First-principles data

When the reaction Hf(MeCp)2Me(OMe) → C14H19HfO* + H* (by C-H scission; Hf(MeCp)2Me(OMe) = methoxo(methyl)bis(methylcyclopentadienyl)hafnium) on Ru(0001) precovered with one monolayer of H in threefold fcc hollows (1.01 nm² supercell, gas pressure 10 Pa) is calculated with transition-state theory on rev-vdW-DF2//r²SCAN+rVV10 (remark: this method missed its lab check on sticking probabilities; another reaction may be faster; crowded by its periodic images), the Arrhenius E_a of the reaction from the adsorbed state at 250 °C is 1.47 eV and the lg(k/s⁻¹) for the reaction starting from the adsorbed state, 250 °C is -1.3. When the reaction [C4H9S]* + NiCp2 → C5H5* + [C4H9S]Ni(C5H5) (NiCp2 = bis(cyclopentadienyl)nickel) at a full inhibitor layer of butanethiol (bound by BuSH → C4H9S* + ½ H2; 5.6 per nm²), less one molecule per cell, on bare TiN(100) (1.78 nm² cell, gas at 10 Pa) is calculated with transition-state theory on optB88-vdW//r²SCAN+rVV10 (remark: not checked against measurements; from a constrained structure, not a true saddle; the reference layer relaxed to a lower form; with estimated vibrations), the Arrhenius E_a of the reaction from the adsorbed state at 250 °C is 4.22 eV, the lg(k/s⁻¹) for the reaction starting from the adsorbed state, 250 °C is -27.7 and the log10 of the reactive sticking coefficient at 250 °C is -39.2. When the reaction CHO2* + H2O → HCOOH + OH* at a full inhibitor layer of HCOOH (bound by HCOOH + OH* → CHO2* + H2O; 6.7 per nm²) on a-HfO2 (6.7 OH/nm²) (1.19 nm² supercell, gas pressure 10 Pa) is calculated with transition-state theory on r²SCAN+rVV10 (remark: this method missed its lab check on layers' densities and losses; a higher saddle may lie on the way; an unconfirmed saddle; one patch of a glass that a learned potential made; with estimated vibrations), the Arrhenius E_a of the reaction from the adsorbed state at 250 °C is 1.23 eV, the base-10 logarithm of the Arrhenius A factor for reaction from the adsorbed precursor state in s⁻¹ at 250 °C is 15.3, the lg(k/s⁻¹) for the reaction starting from the adsorbed state, 250 °C is 3.5, the log10 of the rate constant of the reverse reaction in s⁻¹ at 250 °C is 8.0 and the log10 of the reactive sticking coefficient at 250 °C is -6.6. When the reaction O-H* + MoO2Cl2 → O-MoO2Cl* + HCl at a full inhibitor layer of (dimethylamino)dimethyl(octyl)silane (bound by SiMe2(nOct)(NMe2) + H* → SiC10H23* + C2H7N; 2.8 per nm²) on a-SiO2 (4.1 OH/nm²) (1.45 nm² supercell, gas pressure 10 Pa) is calculated with transition-state theory on optB88-vdW//r²SCAN+rVV10 (remark: not checked against measurements; an unconfirmed saddle; one patch of a glass that a learned potential made; the slab has a lower form; with estimated vibrations), the Arrhenius E_a of the reaction from the adsorbed state at 400 °C is 2.39 eV, the lg(k/s⁻¹) for the reaction starting from the adsorbed state, 400 °C is -5.5, the log10 of the rate constant of the reverse reaction in s⁻¹ at 400 °C is 9.0 and the log10 of the reactive sticking coefficient at 400 °C is -16.7.